DFT results

[HSE06 hybrid DFT] MoB₃ (molybdenum triboride) (R3̄m), S replacing B (SB), 1-in-24 replacement: mean density of states in a window of roughly ±0.4 eV centred on E_F = 0.173 states/eV per atom
[HSE06 hybrid DFT] Ti₂NbCN₂ (I4mm): mean density of states in a window of roughly ±0.4 eV centred on E_F = 0.272 states/eV per atom
[DFT-LDA] Sc2CuSe (P21/m): mean density of states in a window of roughly ±0.4 eV centred on E_F = 0.754 states/eV per atom
[r2SCAN+rVV10] BaAg₂CuF₈ (I4̄), neutral native Cu interstitial (Cuᵢ), 24-atom supercell: mean density of states in a window of roughly ±0.4 eV centred on E_F = 0.235 states/eV per atom, spin polarisation in the vicinity of the Fermi level = -15.18 %, net spin magnetic moment per cell = 3.012 μB, max. atomic spin moment m_s = 0.810 μB
[optPBE-vdW] ordered CoGe₀.₆₂₅Si₀.₃₇₅ (R3), neutral Si antisite on the Ge site (SiGe) (site 3 of 3), 32-atom supercell: mean density of states in a window of roughly ±0.4 eV centred on E_F = 0.549 states/eV per atom
[HSE06 hybrid DFT] CaScPt₂Al (I4̄m2), neutral vacancy on the Al sublattice (VAl), 45-atom supercell: mean density of states in a window of roughly ±0.4 eV centred on E_F = 0.431 states/eV per atom
[r2SCAN meta-GGA] PtBi2 (P-3m1), Sb substituting for Bi, 5.56% Sb: mean density of states in a window of roughly ±0.4 eV centred on E_F = 0.555 states/eV per atom
[HSE06 hybrid DFT] YRhAuAg (Pmmm) (remark: doubtful): mean density of states in a window of roughly ±0.4 eV centred on E_F = 0.168 states/eV per atom
[GGA-PBEsol] Mn₂FeCoN₄ (I4̄), Cd replacing Co (CdCo), 1-in-4 replacement: mean density of states in a window of roughly ±0.4 eV centred on E_F = 0.736 states/eV per atom
[MS0] HfV6P4 (P-6m2), neutral V-on-P antisite (9-fold site), 33-atom cell (remark: doubtful: the average over energy may be far from the value at the Fermi level itself, and can even change the other way): mean density of states in a window of roughly ±0.4 eV centred on E_F = 0.807 states/eV per atom
[DFT-LDA] Ta₂Nb₄CN₅ (C2/m): mean density of states in a window of roughly ±0.4 eV centred on E_F = 0.290 states/eV per atom
[BEEF-vdW] CaAuPb₂ (P4/nmm): mean density of states in a window of roughly ±0.4 eV centred on E_F = 0.483 states/eV per atom
[AM05] PdSe (palladium monoselenide) (P4₂/m): mean density of states in a window of roughly ±0.4 eV centred on E_F = 0.422 states/eV per atom
[HISS] Mg₆RhAg (I4/mmm), neutral vacancy on the Ag sublattice (VAg), 72-atom supercell: mean density of states in a window of roughly ±0.4 eV centred on E_F = 0.282 states/eV per atom
[GGA-PBEsol] Ir₂₁AlCd₂ (Immm): mean density of states in a window of roughly ±0.4 eV centred on E_F = 0.882 states/eV per atom, mixing energy relative to Ir₇Cd and Ir₇Al in the Fm3̄m structure = -10.91 meV per atom
[r2SCAN meta-GGA] Zr₃In₂Al (P4/mmm), Tl replacing Al (TlAl), 1-in-4 replacement: mean density of states in a window of roughly ±0.4 eV centred on E_F = 0.607 states/eV per atom
[r2SCAN meta-GGA] Ir7Al (Fm-3m), Zn substituting for Al, 1 in 4 (remark: doubtful): mean density of states in a window of roughly ±0.4 eV centred on E_F = 0.734 states/eV per atom
[optB88-vdW] YHfGe (P4/nmm), Ti replacing Hf (TiHf), 1-in-8 replacement: mean density of states in a window of roughly ±0.4 eV centred on E_F = 0.813 states/eV per atom
[MS-PBEl] Ti3Ir3SiGe2 (P-62m): mean density of states in a window of roughly ±0.4 eV centred on E_F = 0.652 states/eV per atom
[GGA-PBEsol] Ga₂NAs (Pm), neutral vacancy on the As sublattice (VAs) (site 3 of 3), 24-atom supercell: mean density of states in a window of roughly ±0.4 eV centred on E_F = 0.167 states/eV per atom
[HSE06 hybrid DFT] Pt7NiSi8 (Pm), Ga substituting for Pt (site 7 of 7), 1 in 14: mean density of states in a window of roughly ±0.4 eV centred on E_F = 0.232 states/eV per atom
[SG4] Ir2Pd3 (R-3m), Au substituting for Pd (next to 3 Ir and 9 Pd), 1 in 21: mean density of states in a window of roughly ±0.4 eV centred on E_F = 1.263 states/eV per atom
[GGA-PBEsol] Ta₂V₃Co (R3̄m), neutral N at an interstitial site (Nᵢ), 24-atom supercell: mean density of states in a window of roughly ±0.4 eV centred on E_F = 1.022 states/eV per atom
[r2SCAN+SOC] Sc₄Ga₂CN (P3̄m1): mean density of states in a window of roughly ±0.4 eV centred on E_F = 0.414 states/eV per atom